Simulation summary

Calculations on CdBeSe₂ (space group I4̄2d, tetragonal) with r2SCAN+rVV10 yield a magnetic moment per atom of 0.00 μ_B/atom. Calculations on NaNb₃O₈ (space group P2₁/c, monoclinic) with r2SCAN yield a magnetic moment per atom of 0.00 μ_B/atom. Calculations on Er₂CoGe₂ (space group C2/m, monoclinic) with r2SCAN (remark: 4f moments left out) yield a magnetic moment per atom of 0.00 μ_B/atom. With r2SCAN, we obtain for Ir₂HfSi (space group Pnma, orthorhombic) a magnetic moment per atom of 0.00 μ_B/atom. Calculations on NdCu₃S₃ (space group P3̄1m, trigonal) with HSE06 (remark: 4f moments left out) yield a magnetic moment per atom of 0.00 μ_B/atom. With r2SCAN+rVV10, we obtain for SrGa3Ge (space group I4mm) a magnetic moment per atom of 0.00 μ_B/atom. With r2SCAN, we obtain for Y₂GeSe (space group R3̄m, rhombohedral) a magnetic moment per atom of 0.00 μ_B/atom. Calculations on Cd₃MnTe₄ (space group Pmm2, orthorhombic) with r2SCAN+rVV10 yield a magnetic moment per atom of 0.00 μ_B/atom. With r2SCAN+rVV10, we obtain for MgHgZn₂Te₄ (space group I4̄2m, tetragonal) a magnetic moment per atom of 0.00 μ_B/atom. With r2SCAN+U, we obtain for NiSO₄ (space group Cmcm, orthorhombic) a magnetic moment per atom of 0.00 μ_B/atom. Calculations on Th₅C₄ (space group R3̄m, rhombohedral) with r2SCAN (remark: the magnetic order is undecided) yield a magnetic moment per atom of 0.07 μ_B/atom. With r2SCAN, we obtain for Zr₄TcZn₃ (space group P4/mmm, tetragonal) a magnetic moment per atom of 0.00 μ_B/atom. With HSE06, we obtain for In₃GaO₆ (space group R3̄, rhombohedral) a magnetic moment per atom of 0.00 μ_B/atom. Calculations on V₈GaC₄ (space group C2/m, monoclinic) with r2SCAN yield a magnetic moment per atom of 0.00 μ_B/atom. Calculations on NaInCl4 (space group C2/m) with r2SCAN+rVV10 yield a magnetic moment per atom of 0.00 μ_B/atom. With HSE06, we obtain for Cu4TiS4 (space group I-42m) a magnetic moment per atom of 0.00 μ_B/atom.